Computed values

Within HSE06+D3(BJ), CdI2-type ZrTe2 (+3% uniaxial strain along [1-100]) is found to have a computed bandgap energy of 0.00 eV.

Within DFT-r2SCAN, Zr3SSeTe4 [P3m1, #156] (-1% biaxial strain in the (0001) plane) is found to have an average DOS within approximately ±0.2 eV of the Fermi level of 0.171 states/eV per atom.

Within DFT-PBEsol, delafossite LuAgO2 [R-3m, #166] is found to have a mean atomic volume of 15.3 Å^3/atom.

Within DFT-HSE06, Sr4HfGe3O12 [P-1, #2] (on the lattice of Ca4HfGe3O12) is found to have a computed minimum direct band gap of 4.823 eV.

TaMoN [P4/nmm, #129] was studied in HISS+SOC, where its average DOS within approximately ±0.2 eV of the Fermi level equals 0.207 states/eV per atom.

Within DFT-r2SCAN, Ta3Mn3Ir3Al2Tl [Imm2, #44] (-2.25% biaxial strain in the (001) plane, other dimensions held) is found to have an energy relative to the unstrained structure of 27.09 meV/atom and an average in-plane normal stress (+ tensile, − compressive) of -13.89 GPa.

Within r2SCANh+SOC, In2SnI4 [C2/m] (at 1.5 GPa) is found to have a computed bandgap energy of 1.10 eV.

Within AM05, YPd6Zn [P4/mmm] is found to have a mean atomic volume of 15.5 Å^3/atom.

In3Ga2Al2Sb7 [I-4m2, #119] was studied in PET-OMAD-S (machine-learned potential), where its isotropic shear modulus μ (Hill approximation) equals 22.81 GPa, its Young's modulus (Voigt–Reuss–Hill average) equals 58.54 GPa, its elastic stiffness coefficient c11 equals 79.83 GPa, its elastic stiffness coefficient c12 equals 19.17 GPa, its elastic stiffness coefficient c13 equals 35.46 GPa and its elastic stiffness coefficient c33 equals 65.25 GPa.

PdNi2Ge4 [R-3m, #166] (+4.5% biaxial strain in the (0001) plane, other dimensions held) was studied in GAM, where its average DOS within approximately ±0.2 eV of the Fermi level equals 0.420 states/eV per atom, its energy relative to the unstrained structure equals 38.35 meV/atom and its average in-plane normal stress (+ tensile, − compressive) equals 7.735 GPa.

NaLuSb2O6 [R3, #146] was studied in DFT-r2SCAN (remark: doubtful: two programs disagree under PBEsol), where its optical anisotropy Δn (ne − no) equals -0.020.

CsLiS [P4/nmm, #129] was studied in DFT-r2SCAN, where its computed bandgap energy equals 2.94 eV.

LiAuMoSe4 [I-4, #82] was studied in OFR2, where its computed bandgap energy equals 0.00 eV.

Within DFT-PBEsol, Cs4Au2SbP [Amm2] is found to have an electron band mass of 0.44 mₑ.

NaLiAg2HfS4 [P-42m] (+2% biaxial strain in the (001) plane, other dimensions held) was studied in DSH, where its computed bandgap energy equals 3.79 eV.

Within vdW-DF3-opt1, BePbZn2S4 [I-42m, #121] is found to have a mean atomic volume of 20.3 Å^3/atom.

In2SnS5 [P1, #1] was studied in DFT (LDA), where its heat of formation equals -0.47 eV atom⁻¹.

Within r2SCAN+SOC, Ag2CdGeS2Se2 [Fmm2] (on the lattice of Ag2CdSiS2Se2) is found to have a computed bandgap energy of 0.59 eV.

Within vdW-DF3-opt2, LaRhAsF [P4/nmm, #129] is found to have an average DOS within approximately ±0.2 eV of the Fermi level of 0.470 states/eV per atom.

Li2ZnBr2Cl2 [Cmm2, #35] was studied in DFT-r2SCAN, where its average distance from Cl to its 3 nearest neighbors equals 2.343 Å.

W2Ti2GeSi7 [P4mm, #99] was studied in DFT-r2SCAN, where its mean atomic volume equals 13.9 Å^3/atom.

Sr2IrRuFe2Sn4 [C222, #21] was studied in DFT-PBEsol (remark: without LO-TO splitting), where its top zone-centre optical mode equals 232 cm⁻¹.

Hf3CO2 [I4/mmm, #139] (on the lattice of Hf3CN2) was studied in DFT-HSE06, where its average DOS within approximately ±0.2 eV of the Fermi level equals 0.301 states/eV per atom.

SrIrPdGa2 [I-4m2] was studied in PET-OMAD-S (machine-learned potential) (remark: without LO-TO splitting), where its top zone-centre optical mode equals 232 cm⁻¹.